crystal; symmetry; case; method; remark; formation energy [eV]
HfNb2B4; Immm; neutral O interstitial, 35-atom cell, from the pure elements; HSE06 hybrid DFT; doubtful: it includes the strain energy of another functional's geometry; 0.3
In6P2As3Sb; P1; neutral In vacancy (VIn) (site 3 of 6), 24 atoms per supercell, pure elements as reference; HSE06 hybrid DFT; -; 2.7
RhCo3Al4; P4/mmm; neutral Al-on-Rh antisite, 32-atom cell, from the pure elements; r2SCAN meta-GGA; doubtful: the run may have ended in a false, metastable or unconverged electronic or spin state; 2.2
Hg3Cd4Se2Te5; P1; neutral Te vacancy (VTe) (site 5 of 5), 28 atoms per supercell, pure elements as reference; rev-vdW-DF2; -; 1.4
lanthanum yttrium scandium oxide (La2YScO6); Pm; neutral O vacancy (VO) (site 6 of 6), 30 atoms per supercell, pure elements as reference; DFT-LDA; doubtful: it includes the strain energy of another functional's geometry; 6.7
hafnium zirconium phosphide (HfZr3P4); P3m1; neutral P vacancy (VP) (site 2 of 4), 32 atoms per supercell, pure elements as reference; HSE06 hybrid DFT; doubtful: it includes the strain energy of another functional's geometry; 4.0
SCOC; I4/mmm; neutral Sr vacancy (VSr), 35 atoms per supercell, pure elements as reference; AM05; doubtful: it includes the strain energy of another functional's geometry; 6.8
Ca-Zn-Sn compound Ca6Zn5Sn; Immm; neutral interstitial C (C(i)), 24 atoms per supercell, pure elements as reference; HSE06 hybrid DFT; doubtful: it includes the strain energy of another functional's geometry; 1.3